Simulation summary

With r2SCAN+rVV10, we obtain for C₄H₆CuO₆ (space group No. 14) an average QTAIM atomic volume of Cu of 9.4 Å^3, an average QTAIM atomic volume of H of 4.3 Å^3, an average QTAIM atomic volume of C of 6.3 Å^3 and an average QTAIM atomic volume of O of 14.7 Å^3.

Calculations on Ag₂Co₂US₆ (space group No. 12) with r²SCAN yield an average QTAIM atomic volume of Ag of 18.3 Å^3, an average QTAIM atomic volume of Co of 9.5 Å^3, an average QTAIM atomic volume of U of 17.9 Å^3 and an average QTAIM atomic volume of S of 21.1 Å^3.